Computed values

α-cristobalite SiO<sub>2</sub>(101) slab bearing 4.9 single silanols (≡Si-OH) per square nanometer of surface, band of the Si-O stretch of OH bonded to Si (mixed with the motion of the slab's own bonds; the lower in wavenumber of 2 such; one mode per cell) at the reacting site before the step Al-O-H* + Hf(NMe2)4 → Al-O-Hf(NMe2)3* + HNMe2 (earlier: AlMe3 monomer binds at O-H and loses Me as CH4, then H2O replaces the grafted group's Me with OH, releasing CH4 (twice)), computational cell 1.6 nm² in area by r2SCAN+rVV10 (remark: such values missed their lab check in r2SCAN+rVV10) → harmonic wavenumber 927 cm-1
monoclinic HfO2 (P21/c), S on O's site next to interstitial Li, charge +1, on the O site with 3 Hf at 2.04 to 2.14 Å, atom: Hf with 6 O at 2.03 to 2.41 Å, 1 S at 2.37 Å and 1 Li at 2.49 Å, 2.4 Å from the defect by r2SCAN ΔSCF (remark: such values missed their lab check, which had only other elements; the frozen core may make Hf's shifts 10 to 20% too large) → core-level Hf 4f binding-energy shift (relative to the perfect crystal) -0.10 eV, initial-state part of the Hf 4f shift (relative to the perfect crystal) 0.09 eV, final-state (screening) part of the Hf 4f shift (relative to the perfect crystal) -0.19 eV